DFT results

Mg1 O4 Sn3 (I4mm) by r²SCAN+D3(BJ) => unit cell dimension a 5.379 Å, cell parameter along the c axis 9.291 Å
In2AlP2As (P3m1) by r2SCAN => unit cell dimension a 4.118 Å, cell parameter along the c axis 10.12 Å
cristobalite-type BAsO4 (I-4) by PBEsol => unit cell dimension a 4.523 Å, cell parameter along the c axis 6.809 Å [lab value: a = 4.467, c = 6.79 Å (tetragonal)]
InGa2AlO6 (R3), Cd substituting for In, 1 in 4 by PBEsol => unit cell dimension a 5.094 Å, cell parameter along the c axis 13.49 Å, avg. dopant–NN distance (6 neighbors) 2.249 Å, relative change in volume per atom 0.321 %